Computed values

- tetragonal ordered CaPd2Sn0.5Ge1.5 (P-4m2), Si_Ge (4-fold site), 1 in 12: DFT (r2SCAN) unit-cell parameter a 4.295 angstrom, c 10.57 angstrom, mean distance between the dopant and its 4 nearest neighbours 2.537 angstrom, relative change in volume per atom -0.414 %
- güggenite (MgCu2O3), Bi_Cu, 6.25% Bi: DFT (r2SCAN) unit-cell parameter a 4.088 angstrom, b-axis lattice constant 9.458 angstrom, c 3.193 angstrom, mean distance between the dopant and its 4 nearest neighbours 2.242 angstrom, relative change in volume per atom 3.098 %
- CdZnS2 (I-4m2): DFT (r2SCAN) unit-cell parameter a 7.973 angstrom, c 11.27 angstrom
- cubic FeAl (Pm-3m), Ga_Al, 1 in 16: DFT (r2SCAN) (remark: doubtful: the cells may be in different spin or electronic states, so their differences needn't come from the stated change) unit-cell parameter a 2.885 angstrom, mean distance between the dopant and its 8 nearest neighbours 2.426 angstrom, relative change in volume per atom 3.601 %
- rhombohedral SrMgBiI (R-3m): HSE06+D3 unit-cell parameter a 4.782 angstrom, c 45.19 angstrom, ρ_calc 4.984 g/cm3, mean distance to the closest neighbouring atom 3.101 angstrom, average spacing between neighboring layers 15.06 angstrom
- monoclinic Pd2Au3Cu (C2/m): DFT (r2SCAN) unit-cell parameter a 4.090 angstrom, b-axis lattice constant 12.30 angstrom, c 7.470 angstrom
- L12 TiAl3 (Pm-3m), Ir_Al, 1 in 24: DFT (r2SCAN) unit-cell parameter a 3.946 angstrom, mean distance between the dopant and its 12 nearest neighbours 2.748 angstrom, relative change in volume per atom -0.734 %
- Ti4WRh3 (P4/mmm): DFT (r2SCAN) unit-cell parameter a 3.129 angstrom, c 12.31 angstrom, ρ_calc 9.427 g/cm3, mean distance to the closest neighbouring atom 2.668 angstrom, average distance between W and its 8 nearest neighbours 2.692 angstrom
- Sr2Ir2CuSi3 (Amm2): DFT (r2SCAN) unit-cell parameter a 4.157 angstrom, b-axis lattice constant 4.247 angstrom, c 17.14 angstrom, ρ_calc 7.765 g/cm3, mean distance to the closest neighbouring atom 2.588 angstrom, smallest interatomic separation 2.388 angstrom
- hexagonal Hf4GaC2Se (P-6m2): DFT (r2SCAN) unit-cell parameter a 3.356 angstrom, c 13.16 angstrom
- orthorhombic ordered Mg0.2Zn0.8O (Immm), Al_Zn (site 1 of 2), 1 in 20: DFT (r2SCAN) unit-cell parameter a 3.019 angstrom, b-axis lattice constant 4.252 angstrom, c 15.09 angstrom, mean distance between the dopant and its 6 nearest neighbours 1.958 angstrom, relative change in volume per atom 0.488 %
- monoclinic ordered In0.625Al0.375Sb (Pm): DFT (r2SCAN) unit-cell parameter a 7.848 angstrom, b-axis lattice constant 4.533 angstrom, c 15.04 angstrom
- Hf2NbS3Te3 (P3m1): r²SCAN+D3(BJ) unit-cell parameter a 3.683 angstrom, c 19.18 angstrom
- Cu3Au-type Pd3Sn, Ir_Pd, 1 in 24: DFT (r2SCAN) unit-cell parameter a 4.000 angstrom, mean distance between the dopant and its 12 nearest neighbours 2.819 angstrom, relative change in volume per atom -0.170 %
- trigonal TiPtS3Se (P3m1), P_S (site 3 of 3), 1 in 12: r²SCAN+D3(BJ) unit-cell parameter a 3.538 angstrom, c 10.66 angstrom, mean distance between the dopant and its 3 nearest neighbours 2.460 angstrom, relative change in volume per atom -3.059 %
- orthorhombic ordered Ta0.0625Nb0.9375 (Cmmm): DFT (r2SCAN) unit-cell parameter a 6.625 angstrom, b-axis lattice constant 9.308 angstrom, c 9.339 angstrom
- hexagonal MgIrP (P-62m), As_P (next to 3 Ir and 6 Mg), 16.7% As: DFT (r2SCAN) unit-cell parameter a 6.406 angstrom, c 3.749 angstrom, mean distance between the dopant and its 9 nearest neighbours 2.657 angstrom, relative change in volume per atom 1.580 %
- orthorhombic CuNi2Ag3Al2 (Pmm2): DFT (r2SCAN) unit-cell parameter a 4.330 angstrom, b-axis lattice constant 5.580 angstrom, c 4.623 angstrom, ρ_calc 8.302 g/cm3, mean distance to the closest neighbouring atom 2.613 angstrom, average distance between Cu and its 12 nearest neighbours 2.688 angstrom
- monoclinic ordered In0.2Ga0.8P0.4Sb0.6 (Cm), As_Sb (next to 2 Ga and 2 In), 1 in 9: DFT (r2SCAN) unit-cell parameter a 7.204 angstrom, b-axis lattice constant 21.03 angstrom, c 4.173 angstrom, mean distance between the dopant and its 4 nearest neighbours 2.555 angstrom, relative change in volume per atom -1.507 %
- triclinic Mg5Zn4Al4 (P-1): DFT (r2SCAN) unit-cell parameter a 4.034 angstrom, b-axis lattice constant 7.893 angstrom, c 7.893 angstrom
- Ruddlesden-Popper Sr2TiO4, Cu_Ti, 1 in 5: DFT (r2SCAN) unit-cell parameter a 3.861 angstrom, c 12.71 angstrom, mean distance between the dopant and its 6 nearest neighbours 1.963 angstrom, relative change in volume per atom -0.919 %
- tetragonal WPt6Ag (P4/mmm), Li_Ag, 1 in 4: DFT (r2SCAN) unit-cell parameter a 3.970 angstrom, c 7.755 angstrom, mean distance between the dopant and its 12 nearest neighbours 2.783 angstrom, relative change in volume per atom -0.992 %
- ZrAg4, slab model of the (110) surface, about 14 Å thick ({210} on the underlying cubic axes): DFT (PBEsol) unit-cell parameter a 4.080 angstrom, b-axis lattice constant 9.236 angstrom, mean distance to the closest neighbouring atom 2.863 angstrom, out-of-plane distance between the outermost atoms 12.84 angstrom
- beta-InSe, Mo_Se, 1 in 16: r²SCAN+rVV10 unit-cell parameter a 4.014 angstrom, c 16.32 angstrom, mean distance between the dopant and its 3 nearest neighbours 2.731 angstrom, relative change in volume per atom -4.162 %
- tetragonal CrFe2AlC (P4/mmm), Co_Fe, 1 in 12: DFT (r2SCAN) unit-cell parameter a 3.782 angstrom, c 3.877 angstrom, mean distance between the dopant and its 2 nearest neighbours 1.884 angstrom, relative change in volume per atom -0.833 %
- HfV2WN2 (P4mm), P substituting for N (next to 4 Hf, 1 V and 1 W), 25% P: DFT (r2SCAN) unit-cell parameter a 3.266 angstrom, c 7.271 angstrom, mean distance between the dopant and its 6 nearest neighbours 2.311 angstrom, relative change in volume per atom 10.50 %
- monoclinic Rb3FeO3 (C2/m), Sn_Fe, 1 in 6: hybrid DFT (HSE06) unit-cell parameter a 7.474 angstrom, b-axis lattice constant 11.67 angstrom, c 6.853 angstrom, mean distance between the dopant and its 4 nearest neighbours 2.060 angstrom, relative change in volume per atom 1.891 %
- antiperovskite Cr3PtN, B_N, 1 in 8: DFT (PBEsol) unit-cell parameter a 3.798 angstrom, mean distance between the dopant and its 6 nearest neighbours 1.940 angstrom
- monoclinic ordered WS1.4Se0.6 (Cm): r²SCAN+D3(BJ) unit-cell parameter a 12.78 angstrom, b-axis lattice constant 3.208 angstrom, c 14.48 angstrom, ρ_calc 8.134 g/cm3, mean distance to the closest neighbouring atom 2.425 angstrom, angle β between the conventional lattice vectors a and c 108.3 degrees
- orthorhombic Cu3BiS4 (Pmn2_1), Sn_Bi, 1 in 4: DFT (r2SCAN) unit-cell parameter a 7.606 angstrom, b-axis lattice constant 6.558 angstrom, c 6.390 angstrom, mean distance between the dopant and its 4 nearest neighbours 2.460 angstrom, relative change in volume per atom -1.214 %
- rhombohedral Ti3InN (R-3m), Cd_Ti, 1 in 21: DFT (r2SCAN) unit-cell parameter a 6.010 angstrom, c 7.293 angstrom, mean distance between the dopant and its 2 nearest neighbours 2.355 angstrom, relative change in volume per atom 1.421 %
- monoclinic Lu2Si2O7 (C2/m), In_Si, 1 in 8: hybrid DFT (HSE06) unit-cell parameter a 6.740 angstrom, b-axis lattice constant 8.999 angstrom, c 4.829 angstrom, mean distance between the dopant and its 4 nearest neighbours 2.001 angstrom, relative change in volume per atom 3.076 %